Simulation summary

formula; space group; functional; result
Cu3Si; P63/mmc; r2SCAN; first-neighbor distance r(Cu–Si) 2.31 Å
tetragonal BaCs2Np2O7; I4/mmm; r²SCAN+U; formation energy per atom -3.0 eV/atom
Pb2(AsF6)(HF2)F2; P-1; r²SCAN+rVV10; "mean net atomic charge of Pb from Bader analysis 1.65 e; mean net atomic charge of As from Bader analysis 3.27 e; mean net atomic charge of H from Bader analysis 0.74 e; mean net atomic charge of F from Bader analysis -0.73 e"
YbNiIn2; Cmcm; r2SCAN; "interband part of Im ε(ω) at a photon energy of 0.5 eV 97; interband part of Im ε(ω) at a photon energy of 0.75 eV 37; interband part of Im ε(ω) at a photon energy of 1 eV 27; interband part of Im ε(ω) at a photon energy of 1.25 eV 26; interband part of Im ε(ω) at a photon energy of 1.5 eV 19; interband part of Im ε(ω) at a photon energy of 2 eV 18"
rhombohedral Bi2Se6Sr3; R-3m; r²SCAN shifted to the HSE06 gap with spin–orbit coupling; "refractive index at 589 nm (E ⊥ c) 3.54; index of refraction along c at a wavelength of 589 nm 3.37"
YCu8Zn3; P3m1; r2SCAN; "real part of the relative permittivity at 633 nm -13; ε″(633 nm) 15"
Cd2AuPuO6; C2/m; r²SCAN+U; "first-neighbor distance r(Pu–O) 1.89 Å; first-neighbor distance r(Au–O) 1.99 Å; first-neighbor distance r(Cd–O) 2.19 Å"
monoclinic Ba4Br4Ir; C2/m; r²SCAN+rVV10; "interband part of Im ε(ω) at a photon energy of 0.5 eV 0.10; interband part of Im ε(ω) at a photon energy of 0.75 eV 3.4; interband part of Im ε(ω) at a photon energy of 1 eV 2.2; interband part of Im ε(ω) at a photon energy of 1.25 eV 1.2; interband part of Im ε(ω) at a photon energy of 1.5 eV 1.1; interband part of Im ε(ω) at a photon energy of 2 eV 1.1"
orthorhombic Ge2Sc5Sn2; Cmce; r2SCAN; "CIELAB lightness L* 72; CIELAB a* 2; b* (CIELAB color) 0.00; CIELAB chroma C* 2"
Ru5Si3; P63/mcm; r2SCAN; formation energy per atom -0.4 eV/atom
hexagonal AlB8Nb2V; P6/mmm; r2SCAN; "unscreened Drude plasma frequency ħω_p 5.36 eV; minimum Drude plasma frequency over polarization directions 4.80 eV; energy of the lowest-lying plasmon 23.95 eV; αs (opaque sample) 40 %; luminous transmittance of a 10 nm thick film 23 %; spectral extent of optical hyperbolicity 0.00 eV"
MnAs4S7; C2/m; r²SCAN+rVV10; average volume per atom 21 A^3/atom